phi-AgIn2 (space group #140) | PBEsol + Boltzmann transport (remark: the same calculation in r2SCAN missed its lab check) | electron-phonon resistivity at 373 K along [100]: 11.8 μΩ·cm | c-axis phonon-limited resistivity at 373 K: 13.1 μΩ·cm | phonon-limited electrical resistivity at 373 K, averaged over directions: 12.2 μΩ·cm
neutral As atom interacting with a neutral Pb atom in vacuum, lowest state found, E(AB) − E(A) − E(B) | scalar-relativistic PBE0 (remark: not checked against measurements; lacks spin-orbit coupling, which matters here) | interatomic potential energy U(r) at r = 1.1 Å: 144.2 eV | interatomic potential energy U(r) at r = 1.2 Å: 91.80 eV | interatomic potential energy U(r) at r = 1.3 Å: 58.94 eV | interatomic potential energy U(r) at r = 1.4 Å: 37.82 eV | interatomic potential energy U(r) at r = 1.5 Å: 23.95 eV | interatomic potential energy U(r) at r = 1.6 Å: 14.73 eV
neutral Fe atom interacting with a neutral Hf atom in vacuum, lowest electronic state identified | scalar-relativistic r²SCAN | HOMO energy at 0.7 Å: -2.79 eV | HOMO energy at 0.8 Å: -3.41 eV | HOMO energy at 0.9 Å: -3.54 eV | HOMO energy at 1 Å: -3.61 eV | HOMO energy at 1.1 Å: -3.65 eV | HOMO energy at 1.2 Å: -3.73 eV
gas-phase ion-pair formation e⁻ + ZrCp(OH)3 → ZrCp(OH)2⁺ + OH⁻ + e⁻ | PBE0-D3(BJ)//ωB97X-D3(BJ) (remark: not checked against measurements) | thermodynamic threshold (T = 0 K): 9.24 eV
clean rutile-GeO2(110) slab, surface O atom (bonded to 3 Ge; 1.2 Å below the surface's top heavy atom; one of 12 alike) | r²SCAN+rVV10 | shortest O–Ge bond: 1.87 angstrom | O-Ge bond length (max): 1.96 angstrom
amorphous In-Ga-Zn oxide (In:Ga:Zn = 2:1:3), O atom (bonded to 1 In, 1 Ga and 1 Zn; 3.36 Å from the defect) at an O vacancy holding two H (charge +2; as one H on metal and a hydroxyl; the missing O was bonded to 1 In and 2 Zn; nearest metals Zn at 1.9 Å, In at 2.2 Å, Zn at 2.4 Å, In at 3.1 Å and Zn at 3.6 Å) | LAK on r²SCAN geometries (remark: such values missed their lab check; a learned potential made the glass) | ¹⁷O quadrupolar coupling constant C_Q: 4.21 MHz
hexagonal TaSi2 (space group #180), substitutional C on the Si site at a stacking fault on the (0001) plane, displacement vector 1/6[2-1-10] | DFT (r2SCAN) (remark: not checked against measurements) | E_seg at the site nearest the fault plane, negative for binding: -0.247 eV | minimum segregation energy among sites near the fault, negative if attractive: -0.738 eV | Δγ per 1% of sites (dilute random solution estimate): -23.8 mJ/m²
gas-phase oxidative addition of CH3OH to RhCl(CO) to form RhH(CH3O)Cl(CO) | transition-state theory with Eckart tunneling on r²SCAN-D4//ωB97X-D3(BJ) (remark: the same calculation in ωB97M-V missed its lab check on rates; needs a change of spin, so may be far slower; may be far slower at low pressure) | log10 of the high-pressure-limit rate constant (cm³ molecule⁻¹ s⁻¹) for the singlet pathway at 100 °C: -12.8 | log10 of the high-pressure-limit rate constant (cm³ molecule⁻¹ s⁻¹) for the singlet pathway at 200 °C: -13.0 | log10 of the high-pressure-limit rate constant (cm³ molecule⁻¹ s⁻¹) for the singlet pathway at 300 °C: -13.1 | log10 of the high-pressure-limit rate constant (cm³ molecule⁻¹ s⁻¹) for the singlet pathway at 400 °C: -13.2
transition state of the gas-phase ligand exchange Rh(CH2CHCHCH2)Cp + AlH3 → RhH(CH2CHCHCH2) + AlH2Cp, step 1 of 2 on the singlet surface | ωB97X-D3(BJ) | distance between the Al and C atoms that become bonded in the reaction: 2.27 angstrom | Mayer bond order (MBO) of the Al–C bond created during the reaction: 0.48
gas-phase ligand exchange between In(CH3)3 and AlCl3 to form In(CH3)2Cl and Al(CH3)Cl2 | PW6B95-D3(BJ)//ωB97X-D3(BJ) (remark: not checked against measurements) | enthalpy change from reactants to products at 298 K: -28.4 kJ mol⁻¹
N on O's site in amorphous InGaZnO4 of low density (5.24 g/cm³), at an O site originally bonded to Zn at 2.00 Å, In at 2.04 Å, In at 2.05 Å, Fermi level at the conduction band minimum, against ½N2 and ½O2 | HISS (remark: a learned potential made the glass; not checked against measurements, and a related check on crystals missed; one site in one model) | E_f (q = +1): 5.36 eV | E_f (q = -1): 3.47 eV
the aqueous oxidation of the Si-Si bond of SiH2-Si on an edge of a ten-atom cage cut from silicon and capped with H, as on a (100) face (a cluster model of silicon) by H2O2, 3 further explicit waters, etchant at 1 mol/L, multistep oxidation | LC-ωPBE-D3(BJ)/SMD//B3LYP-D4 (remark: this method missed its lab check; the change with temperature is unreliable; a lower path may exist) | log10(k_Eyring/s⁻¹) per bond at 80 °C with 1 mol/L etchant: -10.8